Crystal  Symmetry  System  Method  Remark  Result
monoclinic Sc3AlN4  P2/m  +1.5% biaxial strain in the (100) plane  mBJ  -  calculated smallest direct gap 1.201 eV
orthorhombic Al2PSb  Pmc2_1  -  DFT (LDA)  doubtful: it includes the strain energy of another functional's geometry  formation energy -0.3 eV per atom